DFT results

Cs2KInBr4 (cesium potassium indium bromide) (space group P2/m)
functional: r²SCAN
lattice parameter a: 8.528 Å
unit cell dimension b: 4.914 Å
lattice constant c: 8.535 Å
density: 3.637 g/cm3
mean nearest-neighbour (NN) spacing: 3.417 Å
conventional-cell β: 109.3 degrees

NaLi2Sb (space group Fm-3m)
functional: r²SCAN+D4
remark: doubtful: it includes the strain energy of another functional's geometry
formation energy referenced to the Fm-3m phases of Li3Sb and Na3Sb: -29.34 meV atom⁻¹